At the DFT-r2SCAN level, a neutral Ru interstitial in K2RuF2Cl4 (space group C2/m) (36-atom cell, from the pure elements) shows a formation energy E_f of 2.31 eV.
At the mBEEF level, neutral interstitial oxygen (O_i) in Zn7CdS7Se (space group P3m1, no. 156) (pure-element reservoirs, 48-atom supercell) (remark: doubtful: it includes the strain energy of another functional's geometry) shows a formation energy E_f of -0.23 eV.